Simulation summary

Calculations on the reaction O-H* + HfCpCl3 → O-HfCl3* + CpH (HfCpCl3 = trichloro(cyclopentadienyl)hafnium) at a full inhibitor layer of acetic acid (bound by AcOH + OH* → C2H3O2* + H2O; 3.4 per nm²), less one molecule per cell, on a-SiO2 slab with 4.1 surface OH per nm² (surface cell area 1.45 nm²) with rev-vdW-DF2//r2SCAN+rVV10 (remark: not checked against measurements; one patch of a glass that a learned potential made; the slab has a lower form) yield a transition-state energy relative to the separated reactants of 0.59 eV, an activation energy Ea referenced to the adsorbed state of 1.37 eV, a TS energy on the inhibited surface relative to that on the uninhibited surface, each at its best site of 0.43 eV, a ΔE_rxn (separated reactants → adsorbed products) of -0.72 eV and an energy of the separated products relative to the separated reactants of -0.54 eV.
Calculations on the reaction O-H* + MoCp2H2 → O-MoH2(C5H5)* + CpH (MoCp2H2 = bis(cyclopentadienyl)dihydridomolybdenum) at a full inhibitor layer of acetic acid (bound by AcOH + OH* → C2H3O2* + H2O; 5.4 per nm²) on a-Al2O3 slab with 7.2 surface OH per nm² (surface cell area 1.11 nm²) with HSE06-D3(BJ)//r2SCAN+rVV10 (remark: not checked against measurements; one patch of a glass that a learned potential made; the reference layer relaxed to a lower form; the slab has a lower form) yield a transition-state energy relative to the separated reactants of 3.85 eV, an activation energy Ea referenced to the adsorbed state of 4.50 eV, a TS energy on the inhibited surface relative to that on the uninhibited surface, each at its best site of 3.20 eV, a ΔE_rxn (separated reactants → adsorbed products) of 2.37 eV and an energy of the separated products relative to the separated reactants of 3.08 eV.
With r2SCAN+rVV10, we obtain for the reaction Hf(NMe2)4 → C8H23HfN4* + H* (by C-H scission; Hf(NMe2)4 = tetrakis(dimethylamido)hafnium) at a full inhibitor layer of CF3COOH (bound by CF3COOH → C2OF3* + O* + ½ H2; 3.4 per nm²), less one molecule per cell, on clean (110) surface of tungsten (surface cell area 1.48 nm²) (remark: not checked against measurements) a transition-state energy relative to the separated reactants of -1.31 eV and a TS energy on the inhibited surface relative to that on the uninhibited surface, each at its best site of 2.31 eV.
Calculations on the reaction [C4H10O3P]H* + Hf(NMe2)4 → [C4H10O3P]Hf(NMe2)3* + HNMe2 (Hf(NMe2)4 = tetrakis(dimethylamido)hafnium) at a full inhibitor layer of butylphosphonic acid (bound by BuPO3H2 + OH* → PC4H10O3* + H2O; 4.5 per nm²), less one molecule per cell, on hydroxylated monoclinic ZrO2(-111) facet bearing 4.5 bridging OH groups per square nanometer (surface cell area 1.33 nm²) with ωB97M-V//r2SCAN+rVV10 (remark: not checked against measurements; the reference layer relaxed to a lower form; the top may be a constrained point on the way into the layer) yield a transition-state energy relative to the separated reactants of -0.86 eV.